First-principles data

When Li4Zn4AsP3 (space group Cm) is calculated with DFT (PBEsol) (remark: doubtful), the mean electronic relative permittivity is 12.02 and the long-wavelength refractive index (mean over directions) is 3.466.
When BaAg2SnS3Se (space group P1) is calculated with HSE06 hybrid DFT, the volume is 26.5 Å³ per atom.
When Sr<sub>2</sub>SbI (space group R-3m) is calculated with DFT (PBEsol), the volume is 38.4 Å³ per atom.
We ran DFT (PBEsol) on Ga<sub>2</sub>AlAs<sub>3</sub> (space group C222<sub>1</sub>) and found that its volume is 22.7 Å³ per atom.
We ran HSE06 hybrid DFT on chalcopyrite ZnSnN2 (space group I-42d) (-0.5% biaxial strain in the (001) plane) and found that its strain normal to the (001) plane is 0.575 %.
We ran r2SCAN meta-GGA on Hf<sub>2</sub>LiGa (space group Fm-3m) (using the Hf<sub>2</sub>CuGa cell parameters) and found that its electron-phonon coupling constant λ is 0.252 and its electrons' mean free path at 300 K is 7.303 nm.
When NbOClBr<sub>2</sub> (space group C2) (under uniaxial strain of -0.8% in the [100] direction) is calculated with r2SCAN+D3(BJ), the lowest optical phonon at the zone centre (negative if imaginary) is 39.50 cm⁻¹.
When Sr<sub>4</sub>SnTe<sub>5</sub> (space group I4/mmm) (uniaxial [001] strain of +1.5%, laterally clamped) is calculated with r2SCAN meta-GGA, the energy relative to the unstrained cell is 2.083 meV/atom and the uniaxial stress, positive in tension is 1.172 GPa.
When KBa2ReO6 (space group Fm-3m) is calculated with r2SCAN meta-GGA (remark: doubtful), the hole mass (harmonic mean over directions) is 2.562 m_e.
When antiperovskite tetramanganese nitride (under 12 GPa) is calculated with r2SCAN meta-GGA (remark: doubtful; without LO-TO splitting), the top optical phonon is 601 cm⁻¹.
We ran HSE06 hybrid DFT on SnCdZnO<sub>3</sub> (space group P-3m1) and found that its energy of formation is -0.92 eV per atom.
We ran HSE06 hybrid DFT on Ti3Nb3W2Al4 (space group I4/mmm) and found that its density of states within about 0.4 eV of the Fermi level is 0.460 states/eV per atom, its shear modulus (Hill average) is 53.24 GPa, its Young's modulus (Hill average) is 144.3 GPa, its highest zone-centre vibration of the computed cell is 344.6 cm⁻¹, its energy of mixing from Ti3WAl2 and Nb3WAl2 in the P4/mmm structure is -13.06 meV/atom and its Poisson's ratio (Hill average) is 0.355.
When Zn<sub>4</sub>S<sub>3</sub>Se (space group P-4m2) (under 16 GPa) is calculated with r2SCAN meta-GGA, the static permittivity is 7.5.
When CrFeB<sub>2</sub> (space group Amm2) is calculated with DFT (PBEsol), the density of states within about 0.2 eV of the Fermi level is 0.682 states/eV per atom, the mean Fermi velocity is 2.620 10⁵ m/s, the spin polarisation near the Fermi level is -2.80 %, the shear modulus (Hill average) is 196.8 GPa, the Young's modulus (Hill average) is 482.8 GPa and the largest spin moment on one atom is 1.541 μB.
We ran DFT (PBEsol) on AlGa<sub>2</sub>PBi<sub>2</sub> (space group I-4m2) and found that its volume is 27.5 Å³ per atom.
When Ga<sub>3</sub>Al<sub>2</sub>P<sub>3</sub>As<sub>2</sub> (space group Imm2) is calculated with HSE06 hybrid DFT (remark: doubtful), the mean electron mass is 0.29 electron masses.
When Pb3Ge2Sn (space group Imm2) is calculated with DFT-LDA, the density of states within about 0.2 eV of the Fermi level is 0.193 states/eV per atom, the shear modulus (Hill average) is 20.48 GPa, the Young's modulus (Hill average) is 53.13 GPa, the Poisson's ratio (Hill average) is 0.297, the longitudinal speed of sound in a polycrystal is 3.002 km/s and the transverse speed of sound in a polycrystal is 1.613 km/s.
When Cd3ZnTe3S (space group Pmm2) (+1% uniaxial strain along [001]) is calculated with r2SCAN meta-GGA, the energy relative to the unstrained cell is 0.264 meV/atom and the uniaxial stress, positive in tension is 0.279 GPa.
When Mg<sub>2</sub>CdZn<sub>2</sub>Te<sub>5</sub> (space group I-4m2) is calculated with HSEsol, the lowest optical phonon at the zone centre (negative if imaginary) is 34.91 cm⁻¹.
When Cu<sub>2</sub>HgSiS<sub>4</sub> (space group Pc) (+4.5% shear deformation between [001] and [010]) is calculated with DFT (PBEsol), the energy relative to the unstrained cell is 3.287 meV/atom and the shear stress is 1.242 GPa.
We ran r2SCAN meta-GGA on NaMgAt<sub>3</sub> (space group P6<sub>3</sub>/mmc) (under 3 GPa) and found that its lowest optical phonon at the zone centre (negative if imaginary) is -67.81 cm⁻¹, its mean electronic relative permittivity is 4.484 and its long-wavelength refractive index (mean over directions) is 2.118.
We ran r2SCAN meta-GGA on Ga<sub>3</sub>PAs<sub>2</sub> (space group P3m1) (under uniaxial strain of +1% in the [0001] direction) and found that its calculated band gap is 1.20 eV.
We ran DFT (PBEsol) on tetragonal iron disilicide (under uniaxial strain of -1% in the [001] direction) and found that its lowest optical phonon at the zone centre (negative if imaginary) is 229.7 cm⁻¹.
We ran r2SCAN+SOC on Nb<sub>4</sub>MoWC<sub>2</sub>N<sub>4</sub> (space group Cm) and found that its density of states within about 0.4 eV of the Fermi level is 0.177 states/eV per atom and its energy of mixing from Nb2WCN2 and Nb2MoCN2 in the Amm2 structure is -0.737 meV/atom.